We ran r2SCAN on interstitial C in Tm6Ni16Zn7 [Fm-3m] (remark: sensitive to the k-mesh) and found that its binding energy E_b of one inserted C atom is 0.21 eV.
We ran r2SCAN on FeTi2N3 [P2_1/m, no. 11] and found that its mass per unit volume is 5.65 g/cc, its formation energy with respect to competing phases is 56 meV per atom, its cohesive energy is 6.04 eV per atom and its Fermi-level density of states is 0.27 per eV per atom.
We ran r2SCAN on the (130) surface of SrCe2O4 [Cmcm] and found that its specific surface energy is 0.7 J m-2.
When a H interstitial defect in Hf2V3N5 [C2/m, no. 12] is calculated with r2SCAN, the binding energy E_b of one inserted H atom is -1.77 eV, the volume occupied by a single inserted H atom is 4.3 Å³ and the net spin moment change of the simulation cell after inserting one hydrogen atom is 0.99 μB.